r2SCAN on HSE06 geometries predicts that the sodium–gold complex (Na_i–Au_Si) in Si (charge +1, spin 1/2, about Cs symmetry) (remark: the ground state is unsure) has a total spin-up minus spin-down population of the Au atoms of 0.15 electrons, a total spin-up minus spin-down population of the Na atoms of 0.01 electrons and a total spin-up minus spin-down population of the Si atoms of 0.85 electrons.